DFT (PBE) gives Mn4Al13P4 (F-43m) a net spin moment of 0.24 Bohr magnetons per atom.